formula & case & functional & remark & Et − Ev (-1/-2), a-HfO2 [eV] & Et − Ev (-2/-3), a-HfO2 [eV] \\
\hline
W on Hf's site near the interface of amorphous HfO2 on amorphous SiO2 & 0.3 Å into the amorphous HfO2 from interface 2, at a site bonded to 7 O & HISS & one site in one model; includes a wider rearrangement of the stack; not converged with the cell's size; the same calculation in HSE06 missed its lab check & 4.96 & 5.01 \\